According to MACE-MPA-0 (machine-learned potential), MnFe (space group P4/mmm) has a volume of 10.8 Å³/atom.